Compound & Case & Functional & Remark & Defect transition level (+2/+1) above E$_V$ of In$_{0.5}$Ga$_{0.5}$As [eV] \\
\hline
normal As–As bond in the vicinity of the In$_{0.5}$Ga$_{0.5}$As(001)/Al$_2$O$_3$ interface (In$_{0.5}$Ga$_{0.5}$As with As termination) & interface 1 (Al$_2$O$_3$ on the upper As-terminated In$_{0.5}$Ga$_{0.5}$As(001) face), 1.2 Å into the In$_{0.5}$Ga$_{0.5}$As & HISS & one site in one model; one charge is only metastable; the same calculation in HSE06 missed its lab check & -0.19 \\